According to HISS, an interstitial O2 molecule in amorphous In-Ga-Zn oxide (In:Ga:Zn = 3:2:1) (at a site beside a void where it rests at charge 0 as a triplet O2 molecule, with O bonded to In at 2.63 Å, and O bonded to no metal) (remark: a learned potential made the glass; not checked against measurements, and a related check on crystals missed; one site in one model) has an effective correlation energy U of 1.03 eV.
According to HSE06 (relaxed in HSE06), oxygen interstitial defect in amorphous In-Ga-Zn oxide of metal composition In:Ga:Zn = 1:3:6 (site where the 0 charge state forms a peroxide anion, each O coordinated to two Zn, at 1.96 and 1.98 Å for one O and 2.01 and 2.07 Å for the other) (remark: a learned potential made the glass; not checked against measurements, and a related check on crystals missed; one site in one model; includes a lasting rearrangement of the glass) has an effective correlation energy U of -0.43 eV.
According to HSE06, substitutional N at the O site in amorphous InGaZnO4 (O site with Ga–O = 1.82 Å, Zn–O = 2.01 Å and In–O = 2.11 Å before defect formation) (remark: a learned potential made the glass; not checked against measurements, and a related check on crystals missed; a single hole may be bound too weakly; one site in one model) has an effective correlation energy U of -0.59 eV.
According to HISS, substitutional N at the O site in a-InGaZnO with In:Ga:Zn = 1:2:1 (at an O position whose bonds measured 1.85 and 1.86 Å to Ga and 2.22 Å to In before the defect was introduced) (remark: a learned potential made the glass; not checked against measurements, and a related check on crystals missed; a single hole may be bound too weakly; one site in one model; includes a lasting rearrangement of the glass) has an effective correlation energy U of 0.53 eV.
At the TASK level, O vacancy close to the Si(111)/SiO2 interface (d = 2.5 Å from interface 2 into a-SiO2, local coordination 2 × Si) (remark: one site in one model; a lower state of another sort isn't counted; the same calculation in HSE06 missed its lab check) shows an effective correlation energy U (charge +1) of -3.15 eV.
According to r2SCAN, a C vacancy near the interface of SiO2 on the polar faces of 4H-SiC (6.4 Å into the 4H-SiC from interface 1, the Si face, (0001), of 4H-SiC against SiO2, at a site bonded to 4 Si) (remark: one site in one model; the same calculation in HSE06 missed its lab check) has an effective correlation energy U (charge +1) of 0.22 eV, an effective correlation energy U (charge 0) of 0.88 eV and an effective correlation energy U (charge -1) of 0.14 eV.
At the TASK level, an N vacancy near the interface of SiO2 on GaN(1-100) (1.8 Å into the GaN from interface 2, at a site bonded to 4 Ga) (remark: one site in one model; the defect moves or rebonds away from this site; the same calculation in HSE06 missed its lab check) shows an effective correlation energy U (charge 0) of -1.18 eV.
According to HSE06, a single O2 molecule in an interstitial position in amorphous 2:1 In-Zn oxide (void-adjacent site where it sits as triplet O2 in charge state 0, neither O bonded to a metal) (remark: a learned potential made the glass; not checked against measurements, and a related check on crystals missed; one site in one model) has an effective correlation energy U of 0.61 eV.
At the r2SCAN level, N on O's site in amorphous In-Ga oxide (In:Ga = 1:2) (at an O site originally bonded to Ga at 1.83 Å, In at 2.06 Å, In at 2.15 Å) (remark: a learned potential made the glass; not checked against measurements, and a related check on crystals missed; a single hole may be bound too weakly; one site in one model) shows an effective correlation energy U of -0.95 eV.
At the HSE06 level, substitutional N on the O site in amorphous In-Ga-O (In:Ga = 3:1) (O site originally coordinated by four In atoms at 2.15, 2.16, 2.17 and 2.21 Å) (remark: a learned potential made the glass; not checked against measurements, and a related check on crystals missed; a single hole may be bound too weakly; one site in one model; includes a lasting rearrangement of the glass) shows an effective correlation energy U of -0.30 eV.
At the TASK level, interstitial O atom in the vicinity of the SiO2/Si3N4 interface (1.9 Å inside a-SiO2 from interface 1, Si coordination number 2 (q = +2) and 2 (q = -2)) (remark: one site in one model; includes a wider rearrangement of the stack; the defect moves or rebonds away from this site; the same calculation in HSE06 missed its lab check) shows an effective correlation energy U (charge -1) of -1.92 eV.
At the HSE06 (relaxed in HSE06) level, interstitial O in non-crystalline Ga-Zn oxide of metal ratio Ga:Zn = 5:1 (peroxide site, bond lengths at q = 0: O(1)–Ga 1.88 Å, O(1)–Zn 2.33 Å, O(2)–Ga 1.96 Å, O(2)–Zn 2.05 Å) (remark: a learned potential made the glass; not checked against measurements, and a related check on crystals missed; one site in one model) shows an effective correlation energy U of -0.94 eV.
At the HSE06 (relaxed in HSE06) level, N on O's site in amorphous In-Ga-Zn oxide (In:Ga:Zn = 2:1:1) (at an O site originally bonded to Zn at 1.91 Å, Zn at 1.95 Å, In at 2.18 Å, In at 2.28 Å) (remark: a learned potential made the glass; not checked against measurements, and a related check on crystals missed; one site in one model) shows an effective correlation energy U of 0.23 eV.
According to r2SCAN, substitutional N at the O site in a-InGaZnO with In:Ga:Zn = 1:4:1 (at an O position whose bonds measured 1.87 and 2.10 Å to Ga and 2.18 Å to In before the defect was introduced) (remark: a learned potential made the glass; not checked against measurements, and a related check on crystals missed; a single hole may be bound too weakly; one site in one model) has an effective correlation energy U of 1.33 eV.
According to DD-PBE0, an interstitial O2 molecule in a-InGaZnO of composition In:Ga:Zn = 1:3:2 (void-adjacent site where it sits as triplet O2 in charge state 0, neither O bonded to a metal) (remark: a learned potential made the glass; not checked against measurements, and a related check on crystals missed; one site in one model) has an effective correlation energy U of 0.18 eV.
At the HISS level, oxygen interstitial defect in amorphous In-Ga-Zn oxide of metal composition In:Ga:Zn = 3:1:2 (site with a peroxide configuration at q = 0, one O bonded to two In (2.15, 2.17 Å), the other to Zn (2.00 Å) and In (2.26 Å)) (remark: a learned potential made the glass; not checked against measurements, and a related check on crystals missed; a single hole may be bound too weakly; one site in one model) shows an effective correlation energy U of -0.80 eV.